DFT results

* RuCuAl4 (R-3m), (11-20) facet, 6.1-Å-thick slab: PBE near-Fermi-level density of states (DOS, window half-width ≈ 0.2 eV) 0.618 states/eV per atom
* NiPdGe2 (Pmn21), (100) facet, 3.5-Å-thick slab: PBEsol near-Fermi-level density of states (DOS, window half-width ≈ 0.2 eV) 0.600 states/eV per atom
* LiMg2Pt (Fm-3m), (110) surface, 9.0 Å film: r2SCAN near-Fermi-level density of states (DOS, window half-width ≈ 0.2 eV) 0.401 states/eV per atom
* WGeSi (I4mm), (110) facet, 9.2-Å-thick slab: PBEsol near-Fermi-level density of states (DOS, window half-width ≈ 0.2 eV) 0.588 states/eV per atom